Calculated properties

Crystal	Symmetry	System	Theory	Remark	Result
NbWMo₂S₈	No. 156	(0001) plane strained biaxially by +2.25%, remaining dimensions unchanged	GFN1-xTB (tight binding)	doubtful: the average over energy may be far from the value at the Fermi level itself, and can even change the other way	density of states within about 0.4 eV of the Fermi level 0.248 states/eV per atom
AlSb	No. 63	-	PBEsol	-	density of states within about 0.4 eV of the Fermi level 0.323 states/eV per atom; energy relative to the zinc blende structure 144.4 meV/atom
Sn₂SiGeTe₈	No. 47	-	r2SCAN	-	density of states within about 0.4 eV of the Fermi level 0.697 states/eV per atom
Zn4Ga7Al	Amm2	on the lattice of Au4Ga7Al	rSCAN	-	density of states within about 0.4 eV of the Fermi level 0.320 states/eV per atom
Sc₂YN₃	No. 12	-	PBEsol	-	density of states within about 0.4 eV of the Fermi level 0.043 states/eV per atom
Cu₂SSe	No. 156	+1.5% strain applied along the [0001] axis	PBE	-	density of states within about 0.4 eV of the Fermi level 0.351 states/eV per atom; energy relative to the unstrained cell 1.458 meV/atom; uniaxial stress, positive in tension 1.775 GPa
CoGe₃	No. 136	-	PBE	-	density of states within about 0.4 eV of the Fermi level 0.525 states/eV per atom
Ti₃MoSi₈	No. 21	-	PBE	-	density of states within about 0.4 eV of the Fermi level 0.318 states/eV per atom